HgAl2S4 (Fd-3m): theory against experiment

### Lattice constant a
| source | value | notes |
|---|---|---|
| experiment | 10.28 Å | spinel, metastable high-pressure phase |
| DFT (PBEsol) | 10.28 Å | calculated |
| DFT (PBE) | 10.4 Å | calculated |

### Density
| source | value | notes |
|---|---|---|
| experiment | 4.68 g/cm³ | spinel, metastable high-pressure phase, X-ray density |
| r2SCAN meta-GGA | 4.63 g/cm³ | calculated |
| DFT (PBE) | 4.524 g/cm³ | calculated |
| HSE06 hybrid DFT | 4.65 g/cm³ | calculated |
| DFT (PBEsol) | 4.686 g/cm³ | calculated |
| r2SCAN+rVV10 | 4.67 g/cm³ | calculated |